Calculated properties

## the reactant complex of the gas-phase insertion TaH3Cp2 + GeH2 → TaH2(GeH3)Cp2, singlet
ωB97X-D3(BJ) results
entropy at 298 K and 1 bar relative to the separated reactants: -157.6 J/(mol K)
total Hirshfeld charge on the first reactant's atoms: 0.30 e